Simulation summary

wurtzite AlN, Zn incorporated on the Al sublattice paired with Zr incorporated on the Al sublattice, charge -1, spin 1/2, about Cs symmetry, nucleus: Al with 4 N at 1.86 to 1.91 Å, 3.32 Å from the atom with the most spin, mean of 2 alike / DD-PBE0 on HSE06 geometries / ²⁷Al quadrupolar coupling constant: -3.43 MHz / net spin within the atom's Voronoi cell: 0.011 electrons
corundum (Al2O3), C incorporated on the O sublattice paired with Ca incorporated on the Al sublattice, charge 0, spin 1/2, about C1 symmetry, nucleus: Al with 5 O at 1.77 to 2.20 Å and 1 C at 1.94 Å, 1.94 Å from the atom with the most spin / HSE06 (remark: this charge is never the stable one) / ²⁷Al quadrupolar coupling constant: -8.75 MHz / asymmetry parameter η: 0.89 / net spin within the atom's Voronoi cell: 0.043 electrons / s-orbital spin population in the atom's PAW sphere: 0.011 electrons / PAW-sphere p spin population of the atom: 0.019 electrons / d-projected spin magnetization within the atom's PAW sphere: 0.011 electrons